{"compound": "tetragonal Ni6CoMn", "space_group": "P4/mmm", "method": "DFT-PBEsol", "heat of formation [eV/atom]": 0.0}
{"compound": "La2YLuO6", "space_group": "P21/c", "system": "+1% biaxial strain in the (001) plane", "method": "DFT-PBE", "mean atomic volume [A^3/atom]": 15}
{"compound": "monoclinic ScSbSeTe2", "space_group": "Cm", "method": "PET-OMat-S (machine-learned potential)", "B_0 [GPa]": 21}
{"compound": "orthorhombic SnTiPb2O6", "space_group": "Pmm2", "method": "DFT-PBEsol", "reciprocal of the direction-averaged inverse hole effective mass [m₀]": 0.560}
{"compound": "PbGeAs2", "space_group": "R3m", "method": "rev-vdW-DF2", "mean atomic volume [A^3/atom]": 31}
{"compound": "monoclinic Nb2Ta4N3", "space_group": "Cm", "method": "DFT-r2SCAN", "shortest Ta nearest-neighbour distance [Å]": 2.142, "distance from Ta to its farthest first-shell neighbor [Å]": 2.162}
{"compound": "cubic SrTiO3", "space_group": "Pm-3m", "method": "DFT-PBEsol", "B_0 [GPa]": 185, "observed": "bulk modulus 174 GPa"}
{"compound": "GeSe", "system": "two-dimensional structure", "method": "DFT-PBEsol", "remark": "without LO-TO splitting", "highest Γ-point phonon frequency [cm^-1]": 238}
{"compound": "Sr3FeWO7", "space_group": "I4mm", "method": "DFT-PBE", "mean atomic volume [A^3/atom]": 14}
{"compound": "anti-Ruddlesden-Popper Ca4Sb2O", "system": "-2% biaxial strain in the (001) plane", "method": "DFT-r2SCAN", "ΔE vs. the undeformed cell [meV per atom]": 8.456, "half-trace of the in-plane stress tensor (compression negative) [GPa]": -2.671}
{"compound": "cubic NbTiSi2", "space_group": "Fm-3m", "method": "MACE-MPA-0 (machine-learned potential)", "elastic stiffness constant C11 [GPa]": 79.79, "elastic stiffness constant C12 [GPa]": 196.6, "elastic stiffness constant C44 [GPa]": -44.38}
{"compound": "AgMo3", "space_group": "Pm-3m", "method": "DFT (LDA)", "B_0 [GPa]": 261}
{"compound": "orthorhombic CaF2", "method": "DFT-PBEsol", "calculated minimum direct band gap [eV]": 7.703, "observed": "CaF2 (fluorite, Fm-3m): smallest direct gap 11.7 eV (single crystal, Γ15-Γ1 interband transition, above exciton peak, reflection spectra)"}
{"compound": "Ta2O5", "space_group": "Cmmm", "system": "+1.5% uniaxial strain along [100]", "method": "PET-OMAD-S (machine-learned potential)", "remark": "without LO-TO splitting", "highest Γ-point phonon frequency [cm^-1]": 824}
{"compound": "HfTiNbN3", "space_group": "P3m1", "method": "LDA+SOC", "electronic density of states near the Fermi level (within about 0.2 eV) [states/eV per atom]": 0.373}
{"compound": "tetragonal MgSn5O6", "space_group": "P4mm", "system": "-0.8% biaxial strain in the (001) plane", "method": "PET-OMat-S+D3(BJ) (machine-learned potential)", "mean atomic volume [A^3/atom]": 17}